DFT results

gaseous Mo(CO)5(PMe3)⁻, doublet, in loosely held pieces, anion of: pentacarbonyl(trimethylphosphine)molybdenum by ωB97X-D3(BJ) => Hirshfeld charge on the Mo atom 0.14 e, Hirshfeld spin population on the Mo atom 0.28